Task: estimate the rev-vdW-DF2 result for NH₃* → NH₂* + H* on EtCp-precovered Ir(111) (1.9 EtCp/nm²) (in-plane cell area 1.61 nm²) (remark: this method missed its lab check on clean surfaces' barriers; the clean surface's cell may differ in width).
Answer: change in transition-state energy from the clean surface, with both energies relative to the gas 0.27 eV

Task: estimate the r2SCAN meta-GGA result for the symmetric Σ21 (42̄1) [112̄] tilt boundary in FCC Al.
Answer: distance from the center of the largest interstitial hole to the nearest nucleus 2.30 Å